{"compound": "a Si vacancy near the interface of HfSiO4 on Si(001)", "system": "8.6 Å into the Si from interface 1, the upper (001) face of Si against HfSiO4, at a site bonded to 4 Si", "method": "HSE06 hybrid DFT", "remark": "one site in one model; this method missed its lab check", "vertical level above valence band of Si (charge +1 to 0) [eV]": 0.39, "relaxation energy after the vertical transition (charge +1 to 0) [eV]": 0.28, "mass-weighted displacement ΔQ between the charge states (+1/0) [amu^½ Å]": 6.2}